DFT results

crystal & symmetry & method & remark & calculated band gap [eV] \\
\hline
K3Cr2P3S12 & P21/c & revPBE+D3 & it relaxed far from the starting structure & 1.70 \\